the reaction HCOOH* → HCO* + OH* on Ru(0001) precovered with 1.3 chd per nm², 1.59 nm² cell, chd: 1,3-cyclohexadiene by rev-vdW-DF2 (remark: this method missed its lab check on clean surfaces' barriers; the search may have missed a lower arrangement of the layer) -> activation barrier from the adsorbed reactant 0.16 eV
one Co adatom on pseudomorphic 2 ML Co/Rh(111) by RPBE (remark: the same calculation in r2SCAN+rVV10 missed its lab check on metal adatoms; it's partly embedded in the top layer; the added element's arrangement is assumed) -> adsorption energy from the free atom (negative if bound) -3.501 eV
post-reaction complex of the gas-phase protolysis ScH$_{2}$Br + H$_{2}$ → ScH$_{3}$ + HBr, spin multiplicity 1 by PBE0-D3(BJ)//ωB97X-D3(BJ) (remark: not checked against measurements) -> enthalpy at 298 K relative to the separated reactants 178.0 kJ/mol
β-ZrF$_{4}$(100) surface, ligand transfer F* + TiCl4 → Cl* + TiFCl3, which hands Cl to a top Zr atom (originally bonded to 6 F; already with 2 Cl in place of as many F), surface area of 1.54 nm² per cell by transition-state theory on RPBE//r2SCAN+rVV10 (remark: r2SCAN+rVV10 missed its lab check on barriers; a higher saddle may lie on the way; other bonds change too; the barrier may be largely the molecule's release from another site; the saddle may be that of another motion) -> log10 of the rate of crossing the barrier in s⁻¹ (from the gas at 1 Torr, per free site, 150 °C) -17.8, log10 of the rate of crossing the barrier in s⁻¹ (from the gas at 1 Torr, per free site, 250 °C) -14.5, log10 of the rate of crossing the barrier in s⁻¹ (from the gas at 1 Torr, per free site, 350 °C) -12.1